{"formula": "extra Br atom at the dangling bond of a C atom bound to three Si atoms near the interface of SiO2 on the (0001) and (000-1) faces of 4H-SiC", "case": "1.0 Å into the 4H-SiC from interface 2, the C face, (000-1), of 4H-SiC against SiO2", "xc": "HISS", "remark": "one site in one model; shallow levels aren't counted; a lower structure may be missing", "stable charge across the gap of 4H-SiC [e]": 0.00}